Simulation summary

| compound | space group | case | functional | remark | result |
|---|---|---|---|---|---|
| diffusion of the pair of substitutional Co and a vacancy on Ni sites along the (110) twin boundary in MnP-type NiSi | - | - | r²SCAN | not checked against measurements | migration barrier along [001] 2.27 eV; migration barrier along [1-10] 2.27 eV; migration barrier along the easiest direction, referenced to bulk -0.46 eV; migration barrier in the easiest direction minus the bulk's, plus the segregation energy -0.90 eV |
| Ta2C | P-3m1 | Bi migration by the vacancy mechanism, on Ta's site, paired with a vacancy of Ta | PBEsol on r2SCAN geometries | not checked against measurements; activation energies built on it missed their lab check | activation energy for migration within the (001) plane 5.43 eV; upper bound on the migration barrier for three-dimensional diffusion 7.41 eV; highest transition-state energy among the impurity hops, referenced to the ground-state impurity–vacancy complex 5.43 eV |
| diffusion of the interstitial F along the (101)[010] symmetric tilt grain boundary in θ-CuAl2 | - | - | RPBE | not checked against measurements; a lower structure of the clean boundary exists | migration barrier along [010] 1.39 eV; migration barrier along [-101] 1.39 eV; migration barrier along the easiest direction, referenced to bulk 1.12 eV; migration barrier in the easiest direction minus the bulk's, plus the segregation energy 0.61 eV |
| dinickel silicide (Ni2Si) | #62 | Ru diffusing by the vacancy mechanism, at a Ni lattice site with a paired Ni vacancy, cell axes ordered b < a < c | r²SCAN | not checked against measurements; activation energies built on it missed their lab check | migration energy along [010] 1.48 eV; upper bound on the migration barrier within the (100) plane 2.34 eV; upper bound on the migration barrier for three-dimensional diffusion 2.67 eV; highest transition-state energy among the impurity hops, referenced to the ground-state impurity–vacancy complex 1.48 eV |